r2SCAN predicts that KBaMgF₅ (space group P4/nmm) has a net spin moment of 0.00 μ_B/atom.

r2SCAN predicts that N-wollastonite (YSiO₂N) (space group C2/c) has a net spin moment of 0.00 μ_B/atom.

r2SCAN predicts that ReAlSi (space group Cmcm) has a D_calc of 9.95 g/cm3, an E_hull (compound itself excluded from the hull) of 49 meV atom⁻¹ and a cohesive energy of 5.69 eV per atom.

the study of adsorption in HSE06 (starting from r²SCAN's structures) gives the (001) ThOSe surface (space group P4/nmm) a ΔE_ads(CO) at the HSE06 level of -0.44 eV.

r2SCAN gives AcRuGe₂ (space group Cmcm) a computed band-gap energy of 0.00 eV.

VASP (PBE) predicts that cation-first Mg₂Cd₂Se₃Te/In₂PAs at −0.6% strain with P–Zn pairs (remark: positive if it keeps its carrier in the second material) has a valence band edge offset of 0.863 eV and a CBM offset of 0.194 eV.

HSE06 gives YAgSe₂ (space group Pnma) a computed band-gap energy of 2.75 eV.

r2SCAN predicts that full-Heusler Ru₂TiGe has a ΔE_f of -0.77 eV per atom.

r2SCAN gives Ti₃PtC₂ (space group P6₃/mmc) a D_calc of 8.27 g/cm3, an E_hull (compound itself excluded from the hull) of 36 meV atom⁻¹, a cohesive energy of 6.79 eV per atom and a Fermi-level density of states of 0.58 per eV per atom.

r²SCAN+rVV10 predicts that SrThSb (space group P4/nmm) has a ΔE_f of -0.85 eV per atom.

r²SCAN+rVV10 gives Na2PbF6 (space group P42/mnm) a m_e* of 0.98 m0.

learned potential, on a structure that it relaxed and DFT didn't gives the (010) surface of ScNiAl2 (space group Cmcm) a nitrogen adatom adsorption energy E_ad predicted by an ML potential on its own relaxed structure of -2.09 eV.

r2SCAN gives Pr₂ScPt₂ (space group Immm) (remark: 4f moments left out) a net spin moment of 0.00 μ_B/atom.

Our DFT code (r²SCAN) predicts that SnSe grown at 283 °C (anion share 1) with Na at a doping level of 10^18.64 cm⁻³ has a log10 of the free hole concentration p in cm⁻³ of 19.31, an acceptor ionisation energy of 0.00104 eV and a thermodynamic supersaturation of -0.223 eV.

learned potential, on a structure that it relaxed and DFT didn't predicts that the (001) Tb₃Ni₂Cd₃ surface (space group Amm2) has a H adsorption energy from a machine-learned potential (geometry optimized with that potential, not DFT) of -0.41 eV, an adsorption energy of CH₃ predicted by a machine-learned interatomic potential on its own optimized structure, with no DFT optimization of 1.10 eV and an E_ads(H) − E_ads(CH₃) (ML potential energies and geometry, not DFT-relaxed) of -1.50 eV.

r²SCAN+rVV10 gives SrBNCl₂ (space group P321) a net spin moment of 0.00 μ_B/atom.